[transition-state theory on PBE0-D3(BJ) with Lindemann falloff] gas-phase reaction Ni(CH2CHCH2)Cp → NiHCp + CH2CCH2 (remark: the same calculation in ωB97M-V missed its lab check on main-group rates; the saddle lies below the separated products; a bond opens before this saddle, over an unknown barrier; the products need a change of spin): lg(k_upper / s⁻¹) at 300 °C, 100 Pa of N2 = -3.6